Computed values

Compound; Symmetry; Case; Method; Remark; Result
YNbAsO; P4/nmm; (100) surface, 3.9 Å film; HISS; -; work function 4.4 eV
RhCoAl2; Fm-3m; (110) face, 16.4-Å-thick slab; MS-B86bl; -; work function 4.9 eV
InGa2As2Sb; I-4m2; (100) face, 10.5-Å-thick slab; r2SCAN meta-GGA; -; ionization potential 4.8 eV
MnFe2Ni; R-3m; (11-20) face, 3.6-Å-thick slab; MEAM (force field); -; surface energy 2.0 J/m2
Ga3AlP4; P-1; Vac_{Ga}⁰ center (site 3 of 3), supercell size: 32 atoms; PBEsol+D3(BJ); doubtful: the moment doesn't fit the electron count, so bands are partly filled on this k-mesh; "net spin moment of the cell 0.566 μB; largest spin moment on one atom 0.066 μB"
Ba6MoW3O18; R3; -; r2SCAN meta-GGA; -; "hole mass (harmonic mean over directions) 4.435 m_e; energy of mixing from Ba3W2O9 and Ba3Mo2O9 in the R-3c structure -0.594 meV/atom"
HfTi4NbN6; Pm; Vac_{N}⁰ center (next to 1 Hf and 5 Ti), supercell size: 24 atoms; r2SCAN meta-GGA; -; density of states within about 0.4 eV of the Fermi level 0.393 states/eV per atom
Ni3Sn2Sb2; P1; Ni_{Sb}⁰ center (5-fold site), 35-atom simulation cell, with respect to the elemental phases; HSE06 hybrid DFT; doubtful: it includes the strain energy of another functional's geometry; formation energy 1.0 eV
Ca2MgS3; P-3m1; (10-10) face, 10.1-Å-thick slab; PET-OMat-S (machine-learned potential); -; surface energy 1.0 J/m2
Zr5GaSn2; C2/c; Vac_{Zr}⁰ center (15-fold site), 32-atom simulation cell, with respect to the elemental phases; PET-OMat-S (machine-learned potential); -; formation energy 2.3 eV
CdAl4As4S; R3m; Ge_{Al} center (site 3 of 4), substituted fraction x = 1/16; MACE-MPA-0 (machine-learned potential); -; substitution energy 0.9 eV
Hf3TiNbN5; R3m; Vac_{Hf}⁰ center (site 1 of 3), 40-atom simulation cell, with respect to the elemental phases; AM05; doubtful: it includes the strain energy of another functional's geometry; formation energy 2.8 eV
NbMoAs4; P2/m; -; PET-OMat-S (machine-learned potential); -; bulk modulus 118 GPa
NbSe4; C2/c; Ta_{Nb} center, substituted fraction x = 1/6; GGA-PBEsol; -; density of states within about 0.4 eV of the Fermi level 0.256 states/eV per atom
BaZn2InSn; P4/nmm; (100) face, 9.3-Å-thick slab; vdW-DF-C09; -; work function 3.1 eV
Ti4W4Co4Ni3Pt; Immm; -; MACE-MPA-0 (machine-learned potential); -; volume 14 Å³/atom